r²SCAN predicts that CdSiSe2S (P42/mnm) has a net magnetization of 0.00 Bohr magnetons per atom.
HSE06+D3 gives MgAl2Se4 (R-3m) a net magnetization of 0.00 Bohr magnetons per atom.
r²SCAN+rVV10 predicts that YGaI (P-3m1) has a net magnetization of 0.00 Bohr magnetons per atom.
r²SCAN predicts that Ba2SrSn2O7 (I4/mmm) has a net magnetization of 0.00 Bohr magnetons per atom.
PBE predicts that SrBe2 (P6/mmm) has a net magnetization of 0.00 Bohr magnetons per atom.
r²SCAN+rVV10 predicts that ThTi2O6 (P-31m) has a net magnetization of 0.00 Bohr magnetons per atom.
PBE gives SrCu2SiSe4 (I222) a net magnetization of 0.00 Bohr magnetons per atom.
r²SCAN+U gives Ni4UO5 (I4/m) (remark: the magnetic order is undecided) a net magnetization of 0.16 Bohr magnetons per atom.